First-principles data

TiZnGa2 in P4/mmm | r²SCAN | volume-normalized absorption cross section of a small nanosphere in water (400–700 nm): 11 μm²/μm³ | volume-normalized absorption cross section of a small nanosphere in water (700–1350 nm): 6.0 μm²/μm³
Al6Pd4Sr in P-6m2 | r²SCAN | volume-normalized absorption cross section of a small nanosphere in water (400–700 nm): 26 μm²/μm³ | volume-normalized absorption cross section of a small nanosphere in water (700–1350 nm): 3.4 μm²/μm³
Al2GaZn in P6_3/mmc | r²SCAN | volume-normalized absorption cross section of a small nanosphere in water (400–700 nm): 2.6 μm²/μm³ | volume-normalized absorption cross section of a small nanosphere in water (700–1350 nm): 0.71 μm²/μm³
Au3Cs4Tl in Pmm2 | r²SCAN | volume-normalized absorption cross section of a small nanosphere in water (400–700 nm): 14 μm²/μm³ | volume-normalized absorption cross section of a small nanosphere in water (700–1350 nm): 10 μm²/μm³
Mg2Sc3Zr2 in Cmmm | r²SCAN | volume-normalized absorption cross section of a small nanosphere in water (400–700 nm): 16 μm²/μm³ | volume-normalized absorption cross section of a small nanosphere in water (700–1350 nm): 5.0 μm²/μm³
CaGa2Sb2 in R-3m | r2SCAN+rVV10 | volume-normalized absorption cross section of a small nanosphere in water (400–700 nm): 6.9 μm²/μm³ | volume-normalized absorption cross section of a small nanosphere in water (700–1350 nm): 1.1 μm²/μm³
CrMn2B6 in Immm | r²SCAN | volume-normalized absorption cross section of a small nanosphere in water (400–700 nm): 8.0 μm²/μm³ | volume-normalized absorption cross section of a small nanosphere in water (700–1350 nm): 2.4 μm²/μm³
SrRuAl11 in C2/m | r²SCAN | volume-normalized absorption cross section of a small nanosphere in water (400–700 nm): 9.4 μm²/μm³ | volume-normalized absorption cross section of a small nanosphere in water (700–1350 nm): 2.8 μm²/μm³
Ca2Pd4ZnGe3 in P-4m2 | r²SCAN | volume-normalized absorption cross section of a small nanosphere in water (400–700 nm): 34 μm²/μm³ | volume-normalized absorption cross section of a small nanosphere in water (700–1350 nm): 4.9 μm²/μm³
Bi2MoTi5 in I4/mmm | r²SCAN | volume-normalized absorption cross section of a small nanosphere in water (400–700 nm): 11 μm²/μm³ | volume-normalized absorption cross section of a small nanosphere in water (700–1350 nm): 4.2 μm²/μm³
Au4Y2Zn5 in Fmmm | r²SCAN | volume-normalized absorption cross section of a small nanosphere in water (400–700 nm): 19 μm²/μm³ | volume-normalized absorption cross section of a small nanosphere in water (700–1350 nm): 4.3 μm²/μm³
ordered Zr0.5Ti1.5C in P-3m1 | r²SCAN | volume-normalized absorption cross section of a small nanosphere in water (400–700 nm): 13 μm²/μm³ | volume-normalized absorption cross section of a small nanosphere in water (700–1350 nm): 7.8 μm²/μm³
AuCuPd2 in R-3m | r²SCAN | volume-normalized absorption cross section of a small nanosphere in water (400–700 nm): 19 μm²/μm³ | volume-normalized absorption cross section of a small nanosphere in water (700–1350 nm): 4.3 μm²/μm³
ZnZr3 in Pmma | r²SCAN | volume-normalized absorption cross section of a small nanosphere in water (400–700 nm): 14 μm²/μm³ | volume-normalized absorption cross section of a small nanosphere in water (700–1350 nm): 4.4 μm²/μm³
Ga3Mn2Ti3 in P-62m | r²SCAN | volume-normalized absorption cross section of a small nanosphere in water (400–700 nm): 14 μm²/μm³ | volume-normalized absorption cross section of a small nanosphere in water (700–1350 nm): 4.0 μm²/μm³
Li13Si4 in Pbam | r²SCAN | volume-normalized absorption cross section of a small nanosphere in water (400–700 nm): 13 μm²/μm³ | volume-normalized absorption cross section of a small nanosphere in water (700–1350 nm): 6.5 μm²/μm³